## ordered Cs0.5Li0.5BC7 (Pmmm)
DFT-LDA results
bulk modulus: 121 GPa